Simulation summary

Task: estimate the ωB97X-D3(BJ) result for gaseous IrCp(CO)(CNMe) (name: carbonyl(cyclopentadienyl)(methyl isocyanide)iridium).
Answer: zero-point energy 3.858 eV

Task: estimate the ωB97X-D3(BJ) result for gaseous ScH2(NH2)⁺ (doublet, rearranged, cation of: amidodihydridoscandium).
Answer: shortest Sc–H distance 1.788 angstrom and d(Sc–N) 2.277 angstrom

Task: estimate the r2SCAN + a Boltzmann size-effect model result for Ti₃B₄ (Immm) ((111)-oriented single crystal, current in the (111) plane at 90° to [1-10], completely diffuse boundary scattering at the surfaces) (remark: not checked against measurements; its bulk resistivity comes from a calculation that missed its lab check).
Answer: ρ(295 K) of a square wire, w = h = 5 nm 67.0 micro-ohm cm, ρ(295 K) of a square wire, w = h = 10 nm 43.2 micro-ohm cm and ρ(295 K) of a square wire, w = h = 20 nm 30.9 micro-ohm cm

Task: estimate the a collision-limit estimate on ωB97M-V//PBE0-D3(BJ) with Lindemann falloff result for the gas-phase reaction PtCl2(CO)2 → PtCl(CO)2 + Cl (remark: not checked against measurements).
Answer: log10(k_max / s⁻¹) at 300 °C in 100 Pa N₂, with k_max an upper bound on the rate constant -11.7